GGA-PBEsol gives BaAlGe in I4_1md, No. 109 a crystal density of 4.847 g/cc, a mean nearest-neighbour distance of 2.833 Å, a lattice parameter a of 4.611 Å, a cell length c of 15.27 Å and an average Ba-site bond length (12 nearest neighbors) of 3.478 Å.
GGA-PBEsol predicts that indium fluoride in R-3c, No. 167 has a crystal density of 4.750 g/cc, a mean nearest-neighbour distance of 2.084 Å and an average In-site bond length (6 nearest neighbors) of 2.084 Å. Measurements on it find a density of 4.39 g/cm³ (hexagonal, 298 K).
GGA-PBEsol gives hexagonal nickel selenide in P6_3/mmc, No. 194 a crystal density of 7.755 g/cc, a mean nearest-neighbour distance of 2.464 Å, a lattice parameter a of 3.652 Å, a cell length c of 5.104 Å and an average Se-site bond length (6 nearest neighbors) of 2.464 Å. In the lab, it shows a density of 7.2 g/cm³ (hexagonal, 298 K) and a = 3.7, c = 5.3 Å (NiAs type).
GGA-PBEsol predicts that RhRu5 in P-6m2 has a crystal density of 12.60 g/cc, a mean nearest-neighbour distance of 2.619 Å, a lattice parameter a of 2.693 Å, a cell length c of 12.76 Å and an average Rh-site bond length (12 nearest neighbors) of 2.679 Å.